With binary-encounter-Bethe (BEB) theory on Hartree-Fock orbitals with an ωB97M-V threshold, we obtain for gaseous SiF3(NHtBu) (name: (tert-butylamino)trifluorosilane) (remark: not checked against measurements) a total ionization cross section at an incident electron energy of 10 eV of 0.0181 Å², a total ionization cross section at an incident electron energy of 12 eV of 0.248 Å², a total ionization cross section at an incident electron energy of 15 eV of 0.867 Å², a total ionization cross section at an incident electron energy of 20 eV of 3.50 Å², a total ionization cross section at an incident electron energy of 30 eV of 8.95 Å² and a total ionization cross section at an incident electron energy of 50 eV of 14.3 Å².

With binary-encounter-Bethe (BEB) theory on Hartree-Fock orbitals with an ωB97M-V threshold, we obtain for gaseous Hacac (name: acetylacetone (enol)) (remark: not checked against measurements) a total ionization cross section at an incident electron energy of 10 eV of 0.145 Å², a total ionization cross section at an incident electron energy of 12 eV of 0.491 Å², a total ionization cross section at an incident electron energy of 15 eV of 1.18 Å², a total ionization cross section at an incident electron energy of 20 eV of 3.64 Å², a total ionization cross section at an incident electron energy of 30 eV of 8.05 Å² and a total ionization cross section at an incident electron energy of 50 eV of 12.3 Å².